Calculated properties

r²SCAN+rVV10 on r²SCAN geometries run on TiN in Fm-3m, cleavage through a sheet of interstitial C in the (100) plane, 2.79 C per nm² or 1 per 4 primitive cells of the plane, neutral cell, cut between atomic planes 2.12 Å apart, with Ti and N outermost on both sides (remark: not checked against measurements) finished: change in work of separation per C solute atom vs. the undoped crystal, without surface relaxation = -1.87 eV, rigid-block cohesive strength estimated at the separation of maximum traction in r2SCAN = 26.9 GPa, relative change in cohesive strength vs. the pure crystal (estimated at the r2SCAN peak-stress separation) = -20.9 %
DFT (r2SCAN) run on Mn_Al at the Σ5 (210)[001] STGB of CsCl-type NiAl, most stable site, one solute atom per 0.73 nm² finished: distance between the manganese solute and its closest nickel neighbor = 2.49 Å, distance between the manganese solute and its closest aluminum neighbor = 2.85 Å, net Bader charge of the Mn solute = 0.57 e, Hirshfeld-projected local moment on the Mn impurity atom = 3.74 μ_B, Voronoi volume VV of solute Mn = 14.0 Å^3
PBE0-D3(BJ)/SMD//B3LYP-D4 run on Sc-O bond breaking by HF2⁻(aq) in Sc2O3 modeled as a ScCl2(H2O)-OSc(OH)2(H2O) cluster, 3 further explicit waters, etchant at 1 mol/L, a path on which the metal first binds the new group (remark: this method missed its lab check; the metal has fewer neighbors than in many solids, so may react far more easily than its film; the metal may hold too few waters; ωB97M-V's barriers on metals are below measured ones; forms with a further bridge, which can be much lower, were left out) finished: effective activation Gibbs energy at 25 °C (maximum rise above the lowest preceding minimum, reactants included) = 44.7 kJ/mol, base-10 logarithm of the per-bond Eyring rate in s⁻¹ at 25 °C and an etchant concentration of 1 mol L⁻¹ = 5.0
DFT (r2SCAN) run on Ru2Al3 in I4/mmm, Br trapped at a vacancy of Ru, Br next to 4 Ru and 5 Al, one Al atom moved from its own site to a site of Ru (remark: rough, from a coarse k-mesh) finished: defect relaxation volume = 9.4 Å^3
RPBE on r²SCAN+rVV10 geometries run on free-standing h-BN monolayer with one six-membered ring removed, plus one Ca adatom (remark: the same calculation in r2SCAN+rVV10 missed its lab check) finished: binding energy at the most stable site, relative to the free atom (positive = bound) = 5.35 eV, relative energy of the deepest site (zero: adatom on pristine sheet) = -5.45 eV
r²SCAN on HSE06 geometries run on 4H-SiC, Au_Si center, 4H polytype, charge 0, spin 3/2, on the hexagonal site of Si, about C3v symmetry, nucleus: Si with 4 C at 1.85 to 1.89 Å, 3.11 Å from the atom with the most spin, mean of 6 alike finished: N↑ − N↓ in the atom's Voronoi cell = 0.016 electrons
DFT (r2SCAN) run on C on Si's site with added H near the interface of SiO2 on Si0.75Ge0.25(001) strained to Si, 3.5 Å into the Si0.75Ge0.25 from interface 1 (remark: one site in one model; shallow levels aren't counted) finished: energetically favoured charge state with EF at the top of the Si0.75Ge0.25 valence band = 0.00 e, stable charge state at the CBM of Si0.75Ge0.25 = -1 e
harmonic transition-state theory on r²SCAN+rVV10//rev-vdW-DF2 run on reaction MoCl4* + H* → MoCl3* + HCl* on Mo(321) precovered with 10.8 H per nm², 1.11 nm² cell (remark: the same calculation in rev-vdW-DF2 missed its lab check on clean surfaces' barriers; an adsorbed state may be short-lived; it may split as it lands; the layer rearranges into a higher form than its reference, and a lower one may exist; only an estimate, as no saddle converged; may be too fast, as any rise to the separated fragments isn't counted) finished: log₁₀(k1/s⁻¹), forward step, per site with θ = 1 for each adsorbed reactant, T = 200 °C = -9.4, log₁₀(k1/s⁻¹), forward step, per site with θ = 1 for each adsorbed reactant, T = 300 °C = -5.2, log₁₀(k1/s⁻¹), forward step, per site with θ = 1 for each adsorbed reactant, T = 400 °C = -2.2
r²SCAN+rVV10 run on α-cristobalite SiO2(101) with 4.9 single silanols per nm², band of the O-H stretch of OH bonded to Hf (the 3rd highest in wavenumber of 3 such; one mode per cell) at the reacting site before the step Hf-O-H* + TiCl4 → Hf-O-TiCl3* + HCl (earlier: HfCl4 binds at O-H and loses Cl as HCl, then H2O replaces the grafted group's Cl with OH, releasing HCl (three times)), 1.6 nm² cell (remark: not checked against measurements) finished: infrared intensity per cell for polarization perpendicular to the surface = 20 km/mol
DFT (r2SCAN) run on NbAs in I41md, free-standing 0.68 nm thick (112) film, 6 atomic layers, unlike faces with the top one Nb-terminated, with 3.2 H atoms/nm² adsorbed in an ordered layer on the top face (remark: magnetic here, unlike the bulk, perhaps spuriously) finished: perpendicular offset Δz of H above the highest-lying atom of the film = 0.95 Å, closest contact distance from adsorbed hydrogen to any niobium atom = 1.93 Å
a mean-field microkinetic model on optB88-vdW//rev-vdW-DF2 (worse than guessing on published processes) run on thermal ALD of Mo2N on Mo/N-terminated β-Mo2N(001) from MoCl4, then N2H4, doses: 10 Pa for 2 s then 100 Pa for 10 s, with 5 s purges (remark: this model missed its lab check; the model lacks some of a nitride's states, so a lack of growth may be false; saturation is unsure, as dense layers rebuild the surface; no growth of Mo2N; that may be false, as this functional puts deposition too far uphill) finished: net areal density of Mo atoms added per cycle at 400 °C = 0.029 atoms/nm², net areal density of N atoms added per cycle at 400 °C = 0.029 atoms/nm²
PBEsol on rescaled r²SCAN geometries run on NiSi2 in Fm-3m, F trapped at a vacancy of Si, F next to 1 Si and 1 Ni (remark: not checked against measurements) finished: Eb of interstitial F to the vacancy (no ZPE, Eb > 0 for attraction) = 0.92 eV, Eb(F–vacancy) for interstitial F (positive = bound, incl. r²SCAN ZPE) = 0.89 eV
DFT (r2SCAN) run on WSi2 in I4/mmm, He trapped at a vacancy of W, He next to 10 Si and 4 W, including the vacancy's formation, He taken from He gas, removed W referred to the pure element (remark: not checked against measurements; vacancy energies converge slowly with the cell's size in this crystal) finished: heat of solution without zero-point correction = 4.59 eV, zero-point-corrected energy of solution ΔE_sol = 4.70 eV
rev-vdW-DF2 run on Ir in place of one Nb atom 0.7 Å below the Si-terminated NbSi2(10-12) surface finished: height of the iridium atom over the uppermost atoms of the pristine surface = -1.03 Å, distance of Ir from the ideal lattice position = 0.29 Å, minimum Ir–Si interatomic distance = 2.42 Å, minimum Ir–Nb interatomic distance = 3.01 Å, Ir Bader charge = -1.30 e, maximum relaxation distance of any host atom = 0.43 Å
PBE0-D3(BJ)/SMD//B3LYP-D4 run on aqueous cleavage of the In-O bond of In(OH)2(H2O)-OZn(OH)(H2O)2 (a cluster model of an oxide of In, Ga, Zn or Sn, such as IGZO or ITO) by water, 3 further explicit waters, in pure water, hydrolysis (remark: this method missed its lab check; the metal has fewer neighbors than in many solids, so may react far more easily than its film; the metal may hold too few waters; ωB97M-V's barriers on metals are below measured ones; forms with a further bridge, which can be much lower, were left out) finished: effective activation Gibbs energy at 25 °C (maximum rise above the lowest preceding minimum, reactants included) = 41.2 kJ/mol, decadic logarithm of the Eyring–Polanyi rate per bond in s⁻¹ at 25 °C in neat water = 5.6
TASK on r²SCAN geometries run on MgZnO2 (Pmc21) with Nb on 3.12% of the Zn sites (6.6×10²⁰ cm⁻³), ordered alloy, periodic array of neutral dopants, at the undoped r2SCAN lattice, no spin-orbit coupling (remark: not checked against measurements) finished: Fermi level position with respect to the conduction band edge (EF − Ec) = 0.664 eV